First-principles data

* NiAs(10-10) [P6_3/mmc] covered by In(101) [I4/mmm]: r²SCAN+rVV10 ideal work of separation (W_sep) 1.53 J m-2, shortest distance across the interface 2.64 Å, junction contact potential -1.10 eV
* Y contact on SiGe(100): r²SCAN with HSE06 band edges n-SBH 0.232 eV, p-SBH 0.802 eV
* SrPt2Bi2 intermetallic (space group P2_1/m): r²SCAN+rVV10 incompressibility 86 GPa
* BaAgSb(0001) [P6_3/mmc] covered by Nb(111) [Im-3m], lattice match 2: r²SCAN+rVV10 shortest distance across the interface 2.87 Å, interface dipole Δ 2.57 eV
* ZrO2(101) [P4_2/nmc] covered by Sb2Te2Se(0001) [R-3m]: r²SCAN+rVV10 ideal work of separation (W_sep) 0.323 J m-2, shortest distance across the interface 3.24 Å, interface dipole Δ -0.0701 eV
* TaN(100) [Fm-3m] covered by Na(100) [Im-3m]: r²SCAN+rVV10 ideal work of separation (W_sep) 0.667 J m-2, shortest distance across the interface 2.42 Å, junction contact potential -0.446 eV
* PtS2(0001) [P-3m1] contacted by Au(110) [Fm-3m], lattice match 2: r²SCAN+rVV10 with HSE06 band edges (remark: this method failed a lab check: a barrier's change between two metals on one substrate) n-SBH 0.398 eV, p-SBH 0.802 eV
* Ir3Ti on amorphous HfO2: DFT-r2SCAN (remark: a learned potential made the glass) separated-electrode WF 4.19 eV, unrelaxed interfacial separation energy per unit area 2.60 J m-2
* LiNbO2(0001) [P6_3/mmc]/KI(100) [Fm-3m]: r²SCAN+rVV10 with HSE06 band edges valence-band offset (LiNbO2 minus KI) 2.55 eV, conduction-band offset (LiNbO2 minus KI) 0.195 eV
* KPrTe2(10-14) [R-3m] contacted by RuAl(100) [Pm-3m]: r²SCAN+rVV10 with HSE06 band edges (remark: this method failed a lab check: a barrier's change between two metals on one substrate; 4f levels left out) n-SBH 0.286 eV, p-SBH 1.32 eV
* P21/c Bi2O3(10-1) on P-4m2 Si3Ge(110) [diamond structure (100)]: r²SCAN+rVV10 with HSE06 band edges valence-band offset (Bi2O3 minus Si3Ge) -0.738 eV, conduction-band offset (Bi2O3 minus Si3Ge) 1.50 eV
* HfS2(0001) [P-3m1] covered by ZnAl2S4(111) [Fd-3m]: r²SCAN+rVV10 ideal work of separation (W_sep) 0.529 J m-2, shortest distance across the interface 2.58 Å, interface dipole Δ 0.451 eV
* MnTiO3(01-12) [R-3]/CaCO3(10-11) [R-3c], lattice match 2: r²SCAN+rVV10 with HSE06 band edges valence-band offset (MnTiO3 minus CaCO3) 1.11 eV, conduction-band offset (MnTiO3 minus CaCO3) -2.67 eV
* Ba4As2O(001) [I4/mmm]/NaI(100) [Fm-3m]: r²SCAN+rVV10 with HSE06 band edges valence-band offset (Ba4As2O minus NaI) 1.27 eV, conduction-band offset (Ba4As2O minus NaI) -2.06 eV
* P21/c MoO2(010) on I41/amd Mg2NF(001): r²SCAN+rVV10 with HSE06 band edges (remark: this method failed a lab check: a barrier's change between two metals on one substrate) n-SBH 2.15 eV, p-SBH 1.52 eV
* F-43m CdTe(110) on Pm-3m Na3OCl(100): r²SCAN+rVV10 ideal work of separation (W_sep) 0.734 J m-2, shortest distance across the interface 2.18 Å, interface dipole Δ 1.51 eV
* Ge/MgS heterostructure, coherently strained to (110)-oriented Ge: HSE06+SOC valence-band offset (Ge minus MgS) 3.32 eV, calculated energy gap of Ge 0.716 eV, calculated energy gap of MgS 4.53 eV
* Im-3m Fe(100) on Ibam SiSe2(110): r²SCAN+rVV10 shortest distance across the interface 2.35 Å, interface dipole Δ -0.357 eV
* monazite-type CaSO4 (space group P21/c): r²SCAN+rVV10 ΔHf -2.44 eV atom⁻¹ [measured: CaSO4 (orthorhombic, Cmcm): formation enthalpy = -1434.1 kJ/mol, or -2.4772 eV/atom (298 K)]
* AlN(0001)A [P6_3mc] covered by HfB2(0001) [P6/mmm]: r²SCAN+rVV10 shortest distance across the interface 2.06 Å, interface dipole Δ -0.408 eV
* ML GaTe supported on Co(0001): r²SCAN+rVV10 unrelaxed separation energy per unit area 1.02 J m-2, interfacial separation d_int 2.46 Å, WF of the contact 5.07 eV, change in vacuum level upon adsorption of the 2D material -0.973 eV
* P21/c La2SiO5(010) on I-4 BAsO4(100): r²SCAN+rVV10 with HSE06 band edges valence-band offset (La2SiO5 minus BAsO4) 3.15 eV, conduction-band offset (La2SiO5 minus BAsO4) 2.64 eV
* ZnGeN2(100) [Pna2_1] contacted by Fe2B(101) [I4/mcm]: r²SCAN+rVV10 with HSE06 band edges (remark: this method failed a lab check: a barrier's change between two metals on one substrate) n-SBH 1.26 eV, p-SBH 2.01 eV
* BaSrTi2O6(100) [I4mm] [perovskite (110)] covered by IrO2(100) [P4_2/mnm]: r²SCAN+rVV10 shortest distance across the interface 1.97 Å, interface dipole Δ 1.68 eV
* Fm-3m Al(100) on P4/nmm NaMgAs(101), fit 3: r²SCAN+rVV10 with HSE06 band edges (remark: this method failed a lab check: a barrier's change between two metals on one substrate) n-SBH 0.971 eV, p-SBH 0.784 eV
* Si(111) [Fd-3m] covered by MgPdF6(0001) [R-3]: r²SCAN+rVV10 ideal work of separation (W_sep) 4.52 J m-2, shortest distance across the interface 1.58 Å, interface dipole Δ 3.54 eV
* monolayer WSSe (S side down) on Cu(110): r²SCAN+rVV10 unrelaxed separation energy per unit area 0.997 J m-2, interfacial separation d_int 2.20 Å, WF of the contact 4.46 eV, change in vacuum level upon adsorption of the 2D material -0.647 eV
* Ge0.875Sn0.125/Si0.03125Ge0.96875 heterostructure, coherently strained to (001)-oriented Si0.46875Ge0.53125: HSE06+SOC conduction-band offset (Si0.03125Ge0.96875 minus Ge0.875Sn0.125) 0.125 eV, valence-band offset (Ge0.875Sn0.125 minus Si0.03125Ge0.96875) 0.290 eV, calculated energy gap of Si0.03125Ge0.96875 0.721 eV
* GaAs(111)A [F-43m] covered by CaZn2P2(0001) [P-3m1], lattice match 2: r²SCAN+rVV10 ideal work of separation (W_sep) 0.952 J m-2, shortest distance across the interface 2.56 Å, interface dipole Δ 0.0964 eV
* P42/mnm NiF2(100) on Fm-3m Mg2Si(110): r²SCAN+rVV10 ideal work of separation (W_sep) 1.64 J m-2, shortest distance across the interface 1.91 Å, interface dipole Δ 1.39 eV
* β-Al0.75Ga1.25O3/β-AlGaO3 on β-Ga2O3(001): a dielectric-dependent hybrid+SOC conduction-band offset (β-AlGaO3 minus β-Al0.75Ga1.25O3) 0.261 eV, calculated energy gap of β-Al0.75Ga1.25O3 5.71 eV, calculated energy gap of β-AlGaO3 6.04 eV
* SrSiO3(100) [C2/c] covered by Cu2GeTe3(010) [Imm2], lattice match 2: r²SCAN+rVV10 (remark: this method failed a lab check: work of separation) ideal work of separation (W_sep) 0.556 J m-2